Simulation summary

| Formula | System | Theory | Remark | IP [eV] |
|---|---|---|---|---|
| GeS | sheet, on the lattice of SnS | DFT-r2SCAN | doubtful: it relaxed to a cell whose proportions differ from the given one's by over 8% | 5.4 |
| Sb2Se2Te | sheet | DFT-PBEsol | doubtful | 5.0 |
| Ge2Bi2S5 | sheet | DFT-PBEsol | - | 5.7 |
| YCl3 | sheet | DFT-PBE | - | 8.4 |
| AlOCl | sheet | DFT-r2SCAN | - | 8.2 |
| GeSb2SeTe3 | sheet, uniaxially strained in-plane by +3.6%, normal to a shortest lattice vector, remaining dimensions unchanged | DFT (LDA) | doubtful | 5.8 |
| Tl4O3 | sheet, biaxial strain ε_∥ = +2% | DFT (LDA) | - | 5.0 |
| ZrAsBr | sheet | DFT-PBEsol | doubtful | 5.2 |
| Pd2TeSeS2 | sheet, biaxial strain ε_∥ = +2% | DFT-r2SCAN | doubtful | 5.5 |
| W2Mo2Se3STe4 | sheet, +1% biaxial strain in its plane | HSE06@PBE | doubtful | 5.7 |
| SnPtS4 | sheet | BLYP | - | 6.0 |
| GeCrTe3 | sheet | rSCAN | - | 5.1 |
| SnCdSe2 | sheet, +3% uniaxial strain along the shortest lattice vector, other dimensions fixed | DFT-r2SCAN | doubtful | 5.7 |
| GaS | sheet, fixed GaSe cell | DFT-PBEsol | - | 6.1 |
| Sn2Ge2P2IBr | sheet, biaxial strain ε_∥ = -1.5% | DFT-HSE06 | doubtful | 5.3 |
| BiAs3Se2Te4 | sheet | DFT-PBE | doubtful | 5.0 |
| MoW3Te8 | sheet | HSEsol | - | 5.1 |
| NiO2 | sheet, +3% biaxial strain in its plane | WC | - | 8.0 |
| BiSbSTe2 | sheet, biaxial strain ε_∥ = -0.5% | DFT-HSE06 | - | 5.5 |
| BiTeI | sheet | DFT-r2SCAN | doubtful | 6.2 |
| SnSeS | sheet, biaxial strain ε_∥ = +0.75% | RPBE | - | 6.3 |
| Bi3SbSe6 | sheet | DFT-PBEsol | - | 5.8 |
| Bi4Te3Se3 | sheet, biaxial strain ε_∥ = +2.25% | DFT-PBE | - | 5.7 |
| BiSbS3 | sheet | PBE0@PBE | doubtful | 6.8 |